DFT results

Compound  Symmetry  System  Theory  Result
HfZr3V2N6  P-1, triclinic  neutral vacancy on the Zr sublattice (v_{Zr}) (site 2 of 2), 24-atom supercell  r²SCAN+rVV10  near-Fermi-level density of states (DOS, window half-width ≈ 0.4 eV) 0.267 states/eV per atom; spin polarisation in the vicinity of the Fermi level 29.73 %; total spin moment per cell 7.911 μ_B; highest spin magnetic moment among all atomic sites 1.737 μ_B
Ni2Ag2Cu2Al9  P3m1  -  GAM  near-Fermi-level density of states (DOS, window half-width ≈ 0.4 eV) 0.243 states/eV per atom
Fe14AlSi  P4/mmm  neutral Fe vacancy (site 5 of 5), 32-atom cell  r²SCAN+rVV10  near-Fermi-level density of states (DOS, window half-width ≈ 0.4 eV) 0.610 states/eV per atom; spin polarisation in the vicinity of the Fermi level -41.03 %; total spin moment per cell 68.66 μ_B; highest spin magnetic moment among all atomic sites 2.934 μ_B
hexagonal niobium diboride  -  Te at the B position (Te_{B}), sublattice concentration 1/16  LAK  near-Fermi-level density of states (DOS, window half-width ≈ 0.4 eV) 0.379 states/eV per atom
Pt5NiAs  Pmmm, orthorhombic  Ge at the As position (Ge_{As}), sublattice concentration 1/4  HSE  near-Fermi-level density of states (DOS, window half-width ≈ 0.4 eV) 0.376 states/eV per atom; total spin moment per cell 0.000 μ_B; highest spin magnetic moment among all atomic sites 1.641 μ_B
Ti4Ni2O  Fd-3m, cubic  -  GGA-PBEsol  near-Fermi-level density of states (DOS, window half-width ≈ 0.4 eV) 1.094 states/eV per atom
YIn7  Fm-3m, cubic  -  HISS  near-Fermi-level density of states (DOS, window half-width ≈ 0.4 eV) 0.407 states/eV per atom
SrPtCu4  P-6m2, hexagonal  -  r²SCAN  near-Fermi-level density of states (DOS, window half-width ≈ 0.4 eV) 0.275 states/eV per atom